Calculated properties

## La4GeTe3 in Cmmm, Se substituting for Te (site 2 of 2), 1 in 12
SG4 results
density of states within about 0.4 eV of the Fermi level: 0.472 states/eV per atom

## Ba3 Mg1 O1 in Pm-3m, Sn_Mg center, 1 in 8
r²SCAN results
substitution energy: -2.18 eV

## Ru2 Si4 Zr3 in C2/m, (0 1 0) surface plane, 4.0 Å film
HSE06 results
density of states within about 0.2 eV of the Fermi level: 0.516 states/eV per atom

## Al5 As3 In1 P3 in P3m1, neutral In_Al center (site 3 of 5), 36-atom cell
r²SCAN results
mean outward shift of the defect site's first shell of neighbours: 0.108 Å
largest shift of a host atom: 0.135 Å

## A15 V3Au in Pm-3n, Ge substituting for V, 1 in 24
HSE06 results
remark: doubtful: it includes the strain energy of another functional's geometry
substitution energy: -0.14 eV

## In2 Ni1 in Fddd, (0 1 0) surface plane, 4.7 Å film
LDA results
remark: doubtful: the k-mesh, or the interpolation on it, may be too coarse
work function: 4.23 eV

## BaAu2SnSb in I-4m2
vdW-DF3-opt1 results
density of states within about 0.4 eV of the Fermi level: 0.408 states/eV per atom

## Sr4 Zn1 in I4/m
WC results
remark: doubtful: it includes the strain energy of another functional's geometry
energy of formation: 0.05 eV per atom

## Co1 Cu4 Pt1 in P-3m1
LDA results
remark: doubtful: it includes the strain energy of another functional's geometry
energy of formation: 0.09 eV per atom

## Cu1 Mg3 Si2 Y3 in P-62m
PBEsol results
density of states within about 0.4 eV of the Fermi level: 0.381 states/eV per atom

## Al1 Cd1 Cu1 Te3 in Cm
PBEsol results
volume: 29.1 Å³ per atom

## Cs1 Hg1 in P-1, Zn_Hg center (9-fold site), 1 in 16
HSE06 results
substitution energy: 0.76 eV